Simulation summary

hybrid DFT (HSE06) predicts that a La–Si defect pair (La_Zr–Si_Hf) in ordered Hf0.5Zr0.5O2 (No. 7) (long-range-ordered alloy) has a total magnetic moment in charge state 0 of 1 μ_B and a total magnetic moment in charge state -1 of 0 μ_B.

hybrid DFT (HSE06) predicts that a native Se interstitial (Se_i) in ordered Cd0.5Zn0.5Se (No. 31) has an ε(1+/0) − Ev of 0.24 eV and an Ec − ε(1+/0) of 1.61 eV.

DFT (r2SCAN) gives the (110) surface of Ti3VN4 (Cmmm) (ending in half a plane of TiV over 2 N) an isotropic surface stress f (tensile positive) of 0.1 N/m.

r2SCAN+rVV10 with HSE06 band edges predicts that a Mg atom occupying an In lattice site (Mg_In) in In2Se2S (No. 12) (site multiplicity 4, Wyckoff letter i, coordinates 0.34, 0, -0.0) (remark: further charges may be stable; The perfect crystal gains by a distortion that a defect or a carrier set off in another calculation, so it is probably unstable at 0 K, and these numbers are for the undistorted form) has a ZPL (e⁻ capture at q = 0) of 1.49 eV, a reorganisation energy λ for electron capture by a centre of charge 0 of 0.42 eV, a ⟨ħω⟩ (e⁻ capture, initial q = 0) of 22 meV, a lower limit of the Huang-Rhys parameter for electron capture at q = 0 of 18.9, a classical energy barrier to non-radiative electron capture by the defect in charge state 0 of 0.67 eV and an emission maximum assuming radiative electron capture by a center of charge 0 of 1.06 eV.